Formula; Space group; Case; Theory; Remark; ²⁷Al Fermi contact coupling A_iso [MHz]; Axial hyperfine coupling constant b of ²⁷Al with A∥ = a + 2b [MHz]
α-aluminum(III) oxide; R-3c, rhombohedral; H_i-Vac_Al complex, charge -1, spin 1/2, about C1 symmetry, nucleus: Al with 6 O at 1.82 to 1.98 Å, 1.93 Å from the atom with the most spin; r2SCAN on HSE06 geometries; the isotropic part lacks core polarization; -19.9; 0.89